{"compound": "extra molybdenum atom in sp² amorphous BN", "system": "charge state +1, ground-state site in each structural model, averaged over models", "method": "r2SCAN", "remark": "the glass is a bond-switching model", "Bader effective charge of Mo, positive for electron loss [e]": 1.29, "total spin moment of the cell [μB]": 1.7}
{"compound": "interstitial Mo impurity in hydrogenated silicon carbonitride dielectric (amorphous SiCN:H, [H] = 21 at.%)", "system": "charge state +2, ground-state site in each structural model, averaged over models", "method": "r2SCAN", "remark": "the glass is a bond-switching model; the guest binds to a flaw of the glass in some cells", "Bader effective charge of Mo, positive for electron loss [e]": 1.29, "total spin moment of the cell [μB]": 1}
{"compound": "TaB₂ (tantalum diboride)", "space_group": "P6/mmm", "system": "vacancy-mediated migration of molybdenum, occupying the Ta lattice site, associated with a missing Ta atom", "method": "r2SCAN", "Bader atomic charge of molybdenum in the transition-state configuration [e]": 0.72, "Mo magnetic moment at the saddle point [μB]": 0, "saddle-point relaxation volume [Å3]": 3.2, "shortest Mo–B separation in the transition-state geometry [Å]": 2.22, "shortest Mo–Ta separation in the transition-state geometry [Å]": 2.56}
{"compound": "2H-moly disulfide", "system": "vacancy–chlorine defect pair (VMo–ClS), 2H polytype, at the measured lattice, charge -3, atom: Mo with 5 S at 2.34 to 2.40 Å and 1 Cl at 2.45 Å, 2.5 Å from the defect", "method": "r2SCAN", "ground-state partial charge on molybdenum from Bader analysis [e]": 1.30, "change in Mo Bader charge relative to the perfect crystal [e]": 0.06}
{"compound": "NbSi₂ (niobium disilicide)", "space_group": "P6₂22", "system": "molybdenum incorporated on the niobium sublattice (MoNb)", "method": "r2SCAN", "QTAIM atomic charge q(Mo) [e]": 0.27, "μ(Mo) [μB]": 0, "Ω_rel [Å3]": -3.8, "d_min(Mo-Si) [Å]": 2.59, "d_min(Mo-Nb) [Å]": 3.26}
{"compound": "TaN", "space_group": "P-62m", "system": "interstitial Mo", "method": "r2SCAN", "QTAIM atomic charge q(Mo) [e]": -0.18, "μ(Mo) [μB]": 0, "Ω_rel [Å3]": 21.4, "d_min(Mo-N) [Å]": 2.17, "d_min(Mo-Ta) [Å]": 2.32}